DFT results

According to rev-vdW-DF2, cleavage of AlF$_2$* into AlF* + F* on a D0₂₃ ZrAl$_3$(110) slab terminated by Al has a Al-F distance in the transition state (breaking bond) of 3.31 Å, a magnitude of the transition state's imaginary frequency (rigid slab) of 74 cm-1, a net Bader charge on the adsorbate in the transition state of -1.10 e and a zero-point correction to the forward barrier of -0.02 eV.